Calculated properties

tetragonal silver(II) fluoride (AgF2) in #140, (100) surface, 8.3-Å-thick slab by hybrid DFT (HSE06) => electron affinity χ 7.29 eV
BaSrCrO4 in P21/m, (010) surface, 11.5 Å film by hybrid DFT (HSE06) => electron affinity χ 1.71 eV
monoclinic AlLiSi2O6 (001) in #15, 9.8-Å-thick slab by DFT (r2SCAN) => electron affinity χ 2.61 eV
monoclinic Na3Fr2Br5 (010) in #12, 9.3-Å-thick slab by DFT (PBEsol) => electron affinity χ 2.16 eV
rhombohedral MgCaSbI in #166, two-dimensional crystal, 2-layer stack by rVV10 => electron affinity χ 3.76 eV
hexagonal AuAgCa2As2 (11-20) in #187, 4.4-Å-thick slab by MS0 => electron affinity χ 3.36 eV
antimony trisulfide (Sb2S3), two-dimensional crystal by r2SCAN+D4 => electron affinity χ 4.08 eV
monoclinic ZnCd3Se3Te (010) in #8, 6.4-Å-thick slab by HISS => electron affinity χ 3.55 eV
monoclinic TlCaI3 in #11, two-dimensional crystal, 1 layer thick by rVV10 => electron affinity χ 2.92 eV
monoclinic ZnCaAs (110) in #12, 11.6-Å-thick slab by DFT (PBEsol) => electron affinity χ 3.09 eV
trigonal TiP2O6F2 in #147, two-dimensional crystal, 2-layer stack by vdW-DF3-opt2 => electron affinity χ 5.50 eV
tetragonal TiSrN2 (100) in #129, 17.3-Å-thick slab by DFT (PBEsol) => electron affinity χ 2.47 eV
MgGa2Te4 in R-3m, sheet, 2 layers by HSE06+D3 => electron affinity χ 4.13 eV
monoclinic BiSrBS4 (001) in #12, 14.6-Å-thick slab by WC => electron affinity χ 3.95 eV
tetragonal GaInAg2Te4 (100) in #121, 12.5-Å-thick slab by HISS => electron affinity χ 3.80 eV
trigonal NiLi2O2 (0001) in #164, 14.8-Å-thick slab by DFT (r2SCAN) => electron affinity χ 0.81 eV
Li3SbO4 in P2/c, (110) surface, 7.6 Å film by rSCAN => electron affinity χ 2.78 eV
orthorhombic Mg2SrO3 (100) in #71, 5.0-Å-thick slab by r2SCAN+D3(BJ)-ATM => electron affinity χ 2.17 eV
monoclinic InSbS in #12, two-dimensional crystal, 2-layer stack by HSEsol => electron affinity χ 3.64 eV
ZrTl2Br6, thin (001)-oriented layer, slab thickness of about 12 Å, surface indexed in the ordered cell by DFT (r2SCAN) => electron affinity χ 3.91 eV
orthorhombic AlCsH2 (100) in #63, 14.8-Å-thick slab by hybrid DFT (HSE06) => electron affinity χ 1.90 eV
trigonal Sn2CaTe3 (10-10) in #164, 11.6-Å-thick slab by r2SCAN+rVV10 => electron affinity χ 4.16 eV
tetragonal ZnHgTe2 (110) in #122, 6.7-Å-thick slab by HSE12s => electron affinity χ 3.61 eV
YHBrI, neutral vacant bromine site (Va_{Br}) in a sheet, calculated in a cell of 36 atoms by DFT (PBEsol) (remark: doubtful) => electron affinity χ 3.27 eV
cristobalite-type germanium dioxide (100) in #92, 12.5-Å-thick slab by hybrid DFT (HSE06) => electron affinity χ 4.19 eV
trigonal CoCuK2H6 (11-20) in #164, 5.6-Å-thick slab by DFT (LDA) => electron affinity χ 1.88 eV
tetragonal aluminum antimonide (AlSb) in #136, (100) surface, 15.0-Å-thick slab by DFT (PBEsol) => electron affinity χ 4.75 eV; vs experiment: AlSb (zincblende, F-43m): electron affinity 3.65 eV
rhombohedral PbLa2I2 in #166, two-dimensional crystal, 1 layer thick by DFT (LDA) => electron affinity χ 4.30 eV
CuAuRb2Te2, thin (100)-oriented layer, thickness ≈ 8 Å, indices referred to the ordered cell, Cs substituted for the outermost Rb by PBEsol+SOC => electron affinity χ 1.96 eV
orthorhombic MgSr2Sb2 (100) in #36, 9.5-Å-thick slab by DFT (PBEsol) => electron affinity χ 3.08 eV
tetragonal Zn4CdS3Se2 (100) in #119, 7.8-Å-thick slab by vdW-DF2 => electron affinity χ 4.40 eV
monoclinic Sn3TiS7Se in #6, two-dimensional crystal, 1 layer thick by HSE06+D3 => electron affinity χ 5.65 eV